Simulation summary

When Rb₂Se₃ (Cmc2₁, orthorhombic) is calculated with vdW-DF-C09, the conduction-band effective mass is 0.53 m₀. When MgPbO₂ (P4/nmm, tetragonal) (-1.6% axial strain in the [001] direction) is calculated with PBEsol (remark: without LO-TO splitting), the highest optical phonon frequency at Γ is 641 cm^-1.